HISS gives H_i in amorphous InGaZnO4 with a low mass density of 5.24 g/cm³ (168-atom sample no. 6, Fermi level at the conduction band minimum, against ½H2) (remark: a learned potential made the glass; not checked against measurements) an energy of formation at the most favourable site (charge -1, only the hydride included at -1) of -0.20 eV.